Simulation summary

Compound & Space group & Theory & Result \\
\hline
AlMn3I7 & R-3, #148 & r²SCAN+U+rVV10 & formation energy from the elements -0.63 eV per atom \\
Ge2SiO6 & P42/mnm, #136 & DFT (r2SCAN) & net magnetization 0.00 μ_B/atom \\
Ti2In2O7 & Fd-3m, #227 & DFT-PBEsol & formation energy from the elements -2.33 eV per atom \\
monoclinic InGaO3 & C2/m & an optimally tuned hybrid (PBE-based, with a spin-orbit correction) & theoretical band gap indirectness (E_dir − E_g) from the optimally tuned hybrid 0.05 eV \\
Re7CN2 & P-6m2, #187 & DFT-PBEsol & elastic shear modulus 236 GPa; Young's modulus 598 GPa \\
Ga4Li3SbTe6 & R3, #146 & hybrid DFT (HSE06) & theoretical E_g (direct) 2.05 eV; theoretical band-gap energy (incl. SOC) 1.75 eV \\
Co3InN & Pm-3m & DFT (r2SCAN) & net magnetization 0.66 μ_B/atom \\
ordered CdSe0.5S0.5 & I41/amd, #141 & r²SCAN+rVV10 & formation energy from the elements -0.70 eV per atom \\